DFT results

According to DFT-PBEsol, AgLuS2 in #141 (-1.6% biaxial strain in the (100) plane) has an electron effective mass of 0.25 m₀.
According to r2SCAN+rVV10, Al2B4N3Sb3 in #38 has a D_calc of 4.168 g/cm³, an average nearest-neighbor distance of 1.778 angstrom, an a-axis lattice constant of 6.717 angstrom, a b-axis length of 3.383 angstrom, a lattice parameter c of 17.69 angstrom and a mean distance between the Sb site and its first-shell neighbors of 2.154 angstrom.
At the DFT-PBEsol level, CaS4Zn3 in #156 (remark: doubtful: the cell is unstable against strain in DFT) shows a c11 of 96.56 GPa, a c12 of 46.93 GPa, a c13 of 40.60 GPa, a c33 of 129.6 GPa and a c44 of -60.32 GPa.
At the DFT-PBE level, Co2RhNiP2 in P-62m (at 10 GPa) shows a maximum spin magnetic moment on a single atom of 0.177 μB.
At the EAM (force field) level, CoFe2Pd in #65 shows a mean atomic volume of 12.5 Å3/atom.
At the DFT (LDA) level, ordered Hf0.5Zr0.5O2 in #47 (remark: doubtful: it includes the strain energy of another functional's geometry) shows an E_form of -3.90 eV atom⁻¹.
At the vdW-DF-C09 level, O2PbSn in #36 (+4.5% biaxial strain in the (001) plane) (remark: doubtful) shows a hole eff. mass (directional harmonic avg.) of 2.295 m₀.
At the DFT-PBEsol level, GePdPt in #38 shows a density of states within about 0.2 eV of the Fermi energy of 0.241 states/eV per atom.